Simulation summary

Calculations on Sn(NMe2)4 adsorbed on Si(100)-(2×1), with one F on each dimer atom (coverage 0.85 per nm², reacted: split into SnC6H18N3F (with F from the surface, unbound) and C2H6N (on Si), 1 Sn-N bond opened) with RPBE-D3//r2SCAN+rVV10 (remark: not checked against measurements; other products may be lower) yield an energy of reactive adsorption from the gas phase, negative for exothermic adsorption of -1.07 eV.